With ωB97M-V/C-PCM//B3LYP-D4, we obtain for the aqueous cleavage of the Si-Cl bond of Si(OSiH3)2(OH)-Cl (a cluster model of SiO2 with leftover Cl) by acid hydrolysis with H3O⁺ (3 further explicit waters, etchant at 1 mol/L, associative path) (remark: this method missed its lab check; probably too high, as the hydronium must stay beside the bond) a Gibbs energy of the reactant complex relative to the separated reactants (25 °C) of 45.4 kJ/mol, a Gibbs energy of the first transition state relative to the separated reactants (Si-O forms, 25 °C) of 72.4 kJ/mol, a Gibbs energy of the intermediate relative to the separated reactants (adduct, 25 °C) of 68.0 kJ/mol, a Gibbs energy of the second transition state relative to the separated reactants (Si-Cl breaks and H transfer, 25 °C) of 78.8 kJ/mol and a Gibbs energy of the product complex relative to the separated reactants (25 °C) of 41.3 kJ/mol. With ωB97M-V/SMD//B3LYP-D4, we obtain for the oxidation of the Si–Sn bond in the SiGeSn cluster model Si(OH)3-SnH3 by H2O2 in aqueous solution (3 further explicit waters, etchant at 1 mol/L, multistep oxidation) (remark: this method missed its lab check) a Gibbs energy of the reactant complex relative to the separated reactants (25 °C) of 23.4 kJ/mol, a Gibbs energy of the first intermediate relative to the separated reactants (adduct, 25 °C) of 56.2 kJ/mol, a Gibbs energy of the second transition state relative to the separated reactants (Si-Sn breaks and H transfer, 25 °C) of 69.6 kJ/mol, a Gibbs energy of the second intermediate relative to the separated reactants (with the bond broken and a new group on the center, 25 °C) of 35.1 kJ/mol, a Gibbs energy of the third transition state relative to the separated reactants (Sn-O forms, O-O breaks and H transfer, 25 °C) of 70.3 kJ/mol and a Gibbs energy of the product complex relative to the separated reactants (25 °C) of -456.9 kJ/mol. With ωB97M-V/SMD//B3LYP-D4, we obtain for the aqueous cleavage of the Sc-O bond of Sc(OH)2(H2O)-OSc(OH)2(H2O) (a cluster model of Sc2O3) by HCl (3 further explicit waters, etchant at 1 mol/L, its parts already together, a path on which the metal first binds the new group) (remark: this method missed its lab check; includes the metal's uptake of water; the metal may hold too few waters; forms with a further bridge, which can be much lower, were left out) a Gibbs energy of the reactant complex relative to the separated reactants (25 °C) of -106.8 kJ/mol, a Gibbs energy of the first transition state relative to the separated reactants (Sc-Cl forms, 25 °C) of -94.0 kJ/mol, a Gibbs energy of the intermediate relative to the separated reactants (with the bond whole and a new group other than water on the metal, 25 °C) of -123.1 kJ/mol, a Gibbs energy of the second transition state relative to the separated reactants (Sc-O breaks, 25 °C) of -52.3 kJ/mol and a Gibbs energy of the product complex relative to the separated reactants (25 °C) of -88.0 kJ/mol. Calculations on the breaking of the Si–C bond in Si(OH)3-CH(SiH3)2 (model cluster for SiC or SiCO) by aqueous HF (3 further explicit waters, etchant at 1 mol/L, associative path) with r²SCAN-D4/SMD//B3LYP-D4 (remark: this method missed its lab check) yield a Gibbs energy of the reactant complex relative to the separated reactants (25 °C) of 11.3 kJ/mol, a Gibbs energy of the first transition state relative to the separated reactants (Si-F forms, 25 °C) of 53.4 kJ/mol, a Gibbs energy of the intermediate relative to the separated reactants (adduct, 25 °C) of 45.9 kJ/mol, a Gibbs energy of the second transition state relative to the separated reactants (Si-C breaks and 2 H transfers, 25 °C) of 121.8 kJ/mol and a Gibbs energy of the product complex relative to the separated reactants (25 °C) of -82.7 kJ/mol. Calculations on the aqueous cleavage of the Si-N bond of Si(OH)3-NHSiH3 (a cluster model of silicon nitride) by water (helped by acetic acid) (3 further explicit waters, etchant at 1 mol/L, associative path) with r²SCAN-D4/SMD//B3LYP-D4 (remark: this method missed its lab check) yield a Gibbs energy of the reactant complex relative to the separated reactants (25 °C) of 5.3 kJ/mol, a Gibbs energy of the first transition state relative to the separated reactants (Si-O forms, 25 °C) of 40.6 kJ/mol, a Gibbs energy of the first intermediate relative to the separated reactants (adduct, 25 °C) of 18.7 kJ/mol, a Gibbs energy of the second intermediate relative to the separated reactants (adduct, 25 °C) of 16.1 kJ/mol, a Gibbs energy of the third transition state relative to the separated reactants (Si-N breaks, 25 °C) of 21.0 kJ/mol and a Gibbs energy of the product complex relative to the separated reactants (25 °C) of -35.4 kJ/mol. With LC-ωPBE-D3(BJ)/SMD//B3LYP-D4, we obtain for the Ge-Si bond-breaking step in wet etching of SiGe (modeled by the Ge(SiH3)(OH)2-SiH3 cluster) by liquid water (3 further explicit waters, in pure water, associative path) (remark: this method missed its lab check) a Gibbs energy of the reactant complex relative to the separated reactants (25 °C) of 8.9 kJ/mol, a Gibbs energy of the first intermediate relative to the separated reactants (adduct, 25 °C) of 105.3 kJ/mol, a Gibbs energy of the second transition state relative to the separated reactants (Ge-Si breaks, 25 °C) of 170.8 kJ/mol, a Gibbs energy of the second intermediate relative to the separated reactants (with the bond broken and a new group on the center, 25 °C) of 162.3 kJ/mol and a Gibbs energy of the product complex relative to the separated reactants (25 °C) of -6.3 kJ/mol. With PBE0-D3(BJ)/SMD//B3LYP-D4, we obtain for the aqueous cleavage of the Si-O bond of Si(OSiH3)(CH3)2-OSiH3 (a cluster model of a low-k organosilicate) by water (helped by H3PO4) (3 further explicit waters, etchant at 1 mol/L, direct path with no adduct) (remark: this method missed its lab check) a Gibbs energy of the reactant complex relative to the separated reactants (25 °C) of 21.5 kJ/mol, a Gibbs energy of the transition state relative to the separated reactants (Si-O forms, Si-O breaks and 4 H transfers, 25 °C) of 102.5 kJ/mol and a Gibbs energy of the product complex relative to the separated reactants (25 °C) of 34.1 kJ/mol. With r²SCAN-D4/SMD//B3LYP-D4, we obtain for the hydrolysis of the Si–H bond of SiF3-H in water (3 further explicit waters, in pure water, associative path) (remark: this method missed its lab check) a Gibbs energy of the reactant complex relative to the separated reactants (25 °C) of 22.7 kJ/mol, a Gibbs energy of the first intermediate relative to the separated reactants (adduct, 25 °C) of 1.2 kJ/mol, a Gibbs energy of the second intermediate relative to the separated reactants (adduct, 25 °C) of 2.1 kJ/mol, a Gibbs energy of the third transition state relative to the separated reactants (Si-H breaks and 2 H transfers, 25 °C) of 40.9 kJ/mol and a Gibbs energy of the product complex relative to the separated reactants (25 °C) of -81.8 kJ/mol. Calculations on the aqueous cleavage of the Si-B bond of Si(OH)3-BH3⁻ (a cluster model of boron-doped silicon) by OH⁻ (3 further explicit waters, etchant at 1 mol/L, dissociative path) with LC-ωPBE-D3(BJ)/SMD//B3LYP-D4 (remark: this method missed its lab check; continuum solvation is poor at so high a charge) yield a Gibbs energy of the reactant complex relative to the separated reactants (25 °C) of 16.5 kJ/mol, a Gibbs energy of the first transition state relative to the separated reactants (Si-B breaks and 2 H transfers, 25 °C) of 138.6 kJ/mol, a Gibbs energy of the intermediate relative to the separated reactants (with the bond broken and nothing in its place, 25 °C) of 42.6 kJ/mol, a Gibbs energy of the second transition state relative to the separated reactants (Si-O forms, 25 °C) of 74.9 kJ/mol and a Gibbs energy of the product complex relative to the separated reactants (25 °C) of -91.5 kJ/mol. Calculations on the aqueous cleavage of the Si-O bond of Si(OH)-O at a bridgehead of the cage Si(OSiH2O)3SiH (a cluster model of SiO2) by F⁻ (3 further explicit waters, etchant at 1 mol/L, associative path) with LC-ωPBE-D3(BJ)/SMD//B3LYP-D4 (remark: this method missed its lab check) yield a Gibbs energy of the reactant complex relative to the separated reactants (25 °C) of 24.4 kJ/mol, a Gibbs energy of the first transition state relative to the separated reactants (Si-F forms, 25 °C) of 54.0 kJ/mol, a Gibbs energy of the intermediate relative to the separated reactants (adduct, 25 °C) of 28.8 kJ/mol, a Gibbs energy of the second transition state relative to the separated reactants (Si-O breaks, 25 °C) of 67.6 kJ/mol and a Gibbs energy of the product complex relative to the separated reactants (25 °C) of 27.7 kJ/mol. Calculations on aqueous Ge–H oxidation of germanium, modeled as a GeH(GeH3)2-H cluster, with H2O2 as the oxidant (6 further explicit waters, etchant at 1 mol/L, one-step oxidation) with ωB97M-V/SMD//B3LYP-D4 (remark: this method missed its lab check) yield a Gibbs energy of the reactant complex relative to the separated reactants (25 °C) of 25.3 kJ/mol and a Gibbs energy of the product complex relative to the separated reactants (25 °C) of -335.5 kJ/mol. Calculations on the aqueous cleavage of the Sc-O bond of ScF2(H2O)-OSc(OH)2(H2O) (a cluster model of Sc2O3) by water (3 further explicit waters, in pure water, hydrolysis) with ωB97M-V/C-PCM//B3LYP-D4 (remark: this method missed its lab check; includes the metal's uptake of water; the metal may hold too few waters; forms with a further bridge, which can be much lower, were left out) yield a Gibbs energy of the reactant complex relative to the separated reactants (25 °C) of -105.5 kJ/mol, a Gibbs energy of the transition state relative to the separated reactants (Sc-O breaks, 25 °C) of -45.6 kJ/mol and a Gibbs energy of the product complex relative to the separated reactants (25 °C) of -69.5 kJ/mol. Calculations on the aqueous cleavage of the Si-N bond of Si(NHSiH3)3-NH2 (a cluster model of silicon nitride) by water (helped by acetic acid) (3 further explicit waters, etchant at 1 mol/L, associative path) with LC-ωPBE-D3(BJ)/SMD//B3LYP-D4 (remark: this method missed its lab check) yield a Gibbs energy of the reactant complex relative to the separated reactants (25 °C) of -10.9 kJ/mol, a Gibbs energy of the first transition state relative to the separated reactants (Si-O forms, 25 °C) of 34.3 kJ/mol, a Gibbs energy of the first intermediate relative to the separated reactants (adduct, 25 °C) of 14.2 kJ/mol, a Gibbs energy of the second intermediate relative to the separated reactants (adduct, 25 °C) of 14.4 kJ/mol and a Gibbs energy of the product complex relative to the separated reactants (25 °C) of -60.1 kJ/mol. Calculations on the Si(OSiH3)(NH2)2-NHSiH3 + F⁻ reaction in water (Si–N cleavage, silicon oxynitride cluster model) (3 further explicit waters, etchant at 1 mol/L, associative path) with LC-ωPBE-D3(BJ)/SMD//B3LYP-D4 (remark: this method missed its lab check) yield a Gibbs energy of the reactant complex relative to the separated reactants (25 °C) of 28.7 kJ/mol, a Gibbs energy of the first transition state relative to the separated reactants (Si-F forms, 25 °C) of 56.7 kJ/mol, a Gibbs energy of the first intermediate relative to the separated reactants (adduct, 25 °C) of 32.7 kJ/mol, a Gibbs energy of the second intermediate relative to the separated reactants (adduct, 25 °C) of 74.8 kJ/mol, a Gibbs energy of the third transition state relative to the separated reactants (Si-N breaks, 25 °C) of 85.3 kJ/mol and a Gibbs energy of the product complex relative to the separated reactants (25 °C) of 20.3 kJ/mol. With LC-ωPBE-D3(BJ)/SMD//B3LYP-D4, we obtain for the aqueous cleavage of the In-N bond of [In(OH)3-NH2]⁻ (a cluster model of InN in an alkali) by HF with H3O⁺ (3 further explicit waters, etchant at 1 mol/L, its parts already together, a path on which the metal first binds the new group) (remark: this method missed its lab check; includes the metal's uptake of water; the metal may hold too few waters) a Gibbs energy of the reactant complex relative to the separated reactants (25 °C) of -166.7 kJ/mol, a Gibbs energy of the first transition state relative to the separated reactants (In-F forms, 25 °C) of -138.8 kJ/mol, a Gibbs energy of the intermediate relative to the separated reactants (with the bond whole and a new group other than water on the metal, 25 °C) of -172.4 kJ/mol, a Gibbs energy of the second transition state relative to the separated reactants (In-N breaks, 25 °C) of -123.1 kJ/mol and a Gibbs energy of the product complex relative to the separated reactants (25 °C) of -155.9 kJ/mol. With r²SCAN-D4/SMD//B3LYP-D4, we obtain for the oxidation of the silicon model compound SiH(SiH3)2–H at the Si–H bond with HO2⁻ in water (1 further explicit water, etchant at 1 mol/L, multistep oxidation) (remark: this method missed its lab check; with so few waters the separated reactants lie too high, so the etchant seems too reactive) a Gibbs energy of the reactant complex relative to the separated reactants (25 °C) of 24.2 kJ/mol, a Gibbs energy of the intermediate relative to the separated reactants (adduct, 25 °C) of 6.2 kJ/mol, a Gibbs energy of the second transition state relative to the separated reactants (H-O forms, Si-H breaks and O-O breaks, 25 °C) of 23.2 kJ/mol and a Gibbs energy of the product complex relative to the separated reactants (25 °C) of -416.1 kJ/mol.